1. TaCrB3 in Cmcm: r2SCAN meta-GGA bulk modulus B 260 GPa
2. MgZnAl2 in I4/mmm: r2SCAN meta-GGA number of electrons in occupied 3d states per Zn atom 10, DOS-weighted average of E − E_F over occupied Zn 3d states -7.72 eV, number of electrons in occupied 3p states per Al atom 2.7, DOS-weighted average of E − E_F over occupied Al 3p states -3.70 eV